Computed values

compound & system & theory & remark & result \\
\hline
a-HfO₂ (6.7 OH/nm²) & reaction C2H5* + H2O → C2H6O + H* at a full inhibitor layer of iodoethane (bound by EtI → C2H5* + I*; 1.7 per nm²), simulation cell cross-section 1.19 nm² & r2SCAN+rVV10 & one patch of a glass that a learned potential made & C–O separation at the saddle point for the bond that forms 1.96 Å; H-O distance at the transition state (a bond that the reaction forms, shorter of two) 1.75 Å; H-O distance at the transition state (a bond that the reaction forms, longer of two) 3.59 Å; shorter of the two scissile oxygen–hydrogen bond distances at the transition state 0.97 Å; oxygen–hydrogen distance in the transition state for the longer of the two such bonds broken in the reaction 0.99 Å; dTS(C–O) of the bond cleaved in the reaction 2.07 Å \\
(0001) surface of wurtzite CoO bearing 5.7 bridging OH groups per square nanometre, representing cobalt native oxide & reaction O-H* + Ru(EtCp)2 → O-Ru(EtCp)* + EtCpH (Ru(EtCp)2 = bis(ethylcyclopentadienyl)ruthenium) at a full inhibitor layer of 3-hexyne (bound by hexyne + H* → C6H11*; 2.8 per nm²), at a gas pressure of 10 Pa, in a 1.40 nm² simulation cell & transition-state theory on HSE06-D3(BJ)//r2SCAN+rVV10 & not checked against measurements; from a constrained structure, not a true saddle; the final products' energy is unknown; with estimated vibrations & log10 of the net rate per site in s⁻¹ at 150 °C, ignoring competing reactions -87.0; log10 of the net rate per site in s⁻¹ at 250 °C, ignoring competing reactions -70.6; log10 of the net rate per site in s⁻¹ at 350 °C, ignoring competing reactions -59.4 \\
bare Ru(10-10) & bis(ethylcyclopentadienyl)ruthenium adsorbed on a full inhibitor layer of aniline (bound by aniline → C6H6N* + ½ H2; 3.3 per nm²), 0.92 nm² cell & r2SCAN+rVV10 & not checked against measurements; crowded by its periodic images; r2SCAN+rVV10's magnetism here may be an artefact & adsorption energy of the intact molecule, negative when bound -1.04 eV \\
Cu(111) (clean surface) & reaction Ir(MeCp)(chd) → C12H14Ir* + H* (by C-H scission; Ir(MeCp)(chd) = (1,3-cyclohexadiene)(methylcyclopentadienyl)iridium) at a full inhibitor layer of aniline (bound by aniline → C6H6N* + ½ H2; 5.4 per nm²), less one molecule per cell,, simulation cell cross-section 1.48 nm² & r2SCAN+rVV10 & - & net Bader charge of the reacting C atom at the TS -0.05 e; net Bader charge of the reacting H atom at the TS -0.24 e \\
a-InGaZnO₄ (6.9 OH/nm²) & reaction Ru(tmm)(CO)3 → Ru(tmm)(CO)2* + CO (Ru(tmm)(CO)3 = tricarbonyl(trimethylenemethane)ruthenium) at a full inhibitor layer of aniline (bound by aniline + OH* → C6H6N* + H2O; 4.3 per nm²), less one molecule per cell,, at a gas pressure of 10 Pa, in a 1.16 nm² simulation cell & transition-state theory on r2SCAN+rVV10 & not checked against measurements; a higher saddle may lie on the way; one patch of a glass that a learned potential made; the slab has a lower form; with estimated vibrations & log10 of the prefactor of the reaction from the adsorbed state in s⁻¹ at 250 °C 13.1; log10 of the first-order rate constant for reaction of the adsorbed species, in s⁻¹, at 250 °C -16.3 \\
AlN(0001), with NH2 on three in four of the top Al atoms and NH3 on the rest, carrying the product of N-H* + RuCp2 → N-Ru(C5H5)* + CpH & H2 adsorbed, simulation cell cross-section 1.00 nm² & HSE06-D3(BJ)//r2SCAN+rVV10 & not checked against measurements; the polar slab has an unscreened field; the reference surface relaxed to a lower form & adsorption energy of the intact molecule, negative when bound -0.09 eV \\
methylated amorphous SiO2 (a model of SiOCH), with 2.8 Si-CH3 and 1.4 OH per nm² & reaction O-[C3H9Si]* + Mn(iPr-amd)2 → O-Mn(iPr-amd)* + [C3H9Si]iPr-amd (Mn(iPr-amd)2 = bis(N,N'-diisopropylacetamidinato)manganese) at a full inhibitor layer of (dimethylamino)trimethylsilane (bound by SiMe3(NMe2) + H* → SiC3H9* + C2H7N; 0.7 per nm²), 1.45 nm² cell, gas at 10 Pa & transition-state theory on rev-vdW-DF2//r2SCAN+rVV10 & not checked against measurements; one patch of a glass that a learned potential made; the slab may have a lower form; with estimated vibrations & log10 of the net rate per site in s⁻¹ at 150 °C, ignoring competing reactions -23.8; log10 of the net rate per site in s⁻¹ at 250 °C, ignoring competing reactions -20.6; log10 of the net rate per site in s⁻¹ at 350 °C, ignoring competing reactions -18.3 \\
W(110) (clean surface) & tetrakis(dimethylamido)hafnium adsorbed on a full inhibitor layer of CF3C2H4SH (bound by CF3C2H4SH → C3H4SF3* + ½ H2; 6.1 per nm²), at a gas pressure of 10 Pa, in a 1.48 nm² simulation cell & transition-state theory on optB88-vdW//r2SCAN+rVV10 & not checked against measurements; with estimated vibrations & base-10 logarithm of the equilibrium fractional coverage of the intact adsorbate at 250 °C, without reactions -8.1 \\